Q: What does DFT-r2SCAN give for Pd2PtY3 (P21/m)?
A: The elastic constant (C11) is 142 GPa, the elastic constant (C12) is 91.5 GPa, the elastic constant (C13) is 67.9 GPa, the elastic constant (C22) is 137 GPa, the elastic constant (C23) is 83.8 GPa and the elastic constant (C33) is 117 GPa.

Task: estimate the DFT-r2SCAN result for MgIr5Al4 (P4/mmm).
Answer: elastic constant (C11) 412 GPa, elastic constant (C12) 143 GPa, elastic constant (C13) 137 GPa, elastic constant (C33) 376 GPa, elastic constant (C44) 137 GPa and elastic constant (C66) 139 GPa

Q: What does r²SCAN+U give for Mn3Nb(PO4)4 (P1)?
A: The elastic constant (C11) is 94.6 GPa, the elastic constant (C12) is 5.3 GPa, the elastic constant (C13) is 31.1 GPa, the elastic constant (C22) is 133 GPa, the elastic constant (C23) is 0.3 GPa and the elastic constant (C33) is 101 GPa.

Q: What does DFT-r2SCAN give for Cu2Pd4Zr3 (C2/m)?
A: The elastic constant (C11) is 214 GPa, the elastic constant (C12) is 139 GPa, the elastic constant (C13) is 104 GPa, the elastic constant (C22) is 188 GPa, the elastic constant (C23) is 138 GPa and the elastic constant (C33) is 215 GPa.

Q: What does DFT-r2SCAN give for Mn2RhSe4 (Cm)?
A: The elastic constant (C11) is 80.4 GPa, the elastic constant (C12) is 38.0 GPa, the elastic constant (C13) is 38.8 GPa, the elastic constant (C22) is 117 GPa, the elastic constant (C23) is 48.6 GPa and the elastic constant (C33) is 96.9 GPa.

Q: What does DFT-r2SCAN give for Mg2Pt9Ta (P4/mmm)?
A: The elastic constant (C11) is 329 GPa, the elastic constant (C12) is 175 GPa, the elastic constant (C13) is 176 GPa, the elastic constant (C33) is 319 GPa, the elastic constant (C44) is 120 GPa and the elastic constant (C66) is 123 GPa.

Q: What does DFT-r2SCAN give for triclinic O3W?
A: The elastic constant (C44) is 53.3 GPa, the elastic constant (C55) is 53.9 GPa, the elastic constant (C66) is 58.2 GPa, the elastic constant (C14) is 23.5 GPa, the elastic constant (C15) is 11.6 GPa and the elastic constant (C16) is 9.3 GPa.

Task: estimate the r²SCAN+U result for BiCa2CrO6 (Cmc21).
Answer: elastic constant (C44) 37.9 GPa, elastic constant (C55) 30.5 GPa and elastic constant (C66) 17.1 GPa